Formula, Space group, Functional, Conduction-band effective mass [m₀]
Na4TeO5, No. 2, DFT (PBE), 0.44